Calculations on B2 W0.5Mo0.5 with r2SCAN yield a CIE 1976 lightness of 79, an a* (CIELAB colour) of 1, a CIELAB yellow-blue coordinate b* of -1 and a CIELAB chroma of 1.